1. native oxide of Co metal (wurtzite CoO(0001) model, 5.7 bridging OH groups per nm²), MoCl5 adsorbed on a full inhibitor layer of acetylacetone (enol) (bound by Hacac + OH* → C5H7O2* + H2O; 2.8 per nm²), cell footprint 1.40 nm²: r²SCAN+rVV10 (remark: a surface atom is drawn up, over an unknown barrier) shortest distance from the molecule's Cl to the surface's Co 2.35 Å, shortest distance from the molecule's Mo to the surface's O 1.68 Å, height of the precursor's Mo above the undisturbed layer's top heavy atom -0.2 Å, net Bader charge of the adsorbed molecule -0.81 e
2. bare Co(0001), MoCl5 adsorbed on a full inhibitor layer of (dimethylamino)trimethylsilane (bound by SiMe3(NMe2) → SiC5H14N* + ½ H2; 2.0 per nm²), less one molecule per cell,, 1.47 nm² cell: r²SCAN+rVV10 shortest distance from the molecule's Cl to the surface's Co 2.35 Å, shortest distance from the molecule's Mo to the surface's Co 2.40 Å, height of the precursor's Mo above the undisturbed layer's top heavy atom -3.1 Å, net Bader charge of the adsorbed molecule -1.61 e